First-principles data

## orthorhombic CdZnGeO4 (Cmcm), neutral zinc-on-cadmium antisite, 28-atom cell
DFT-r2SCAN results
mean outward shift of the defect site's first shell of neighbours: -0.093 Å
largest shift of a host atom: 0.101 Å